DFT-r2SCAN run on V_O–2H complex near the Al₂O₃/GaN(0001) interface, 2.7 Å deep in a-Al₂O₃ on Ga-face GaN (0001), interface 1 (remark: one site in one model; includes a wider rearrangement of the stack; a lower structure may be missing; not checked against measurements) finished: binding energy (positive if bound) relative to 2 separate atoms of interstitial H 5.1 Å into the amorphous Al2O3 (Fermi level at mid-gap of GaN) = -3.09 eV, binding energy (positive if bound) relative to 2 separate atoms of interstitial H 5.1 Å into the amorphous Al2O3 (Fermi level at the CBM of GaN) = 0.64 eV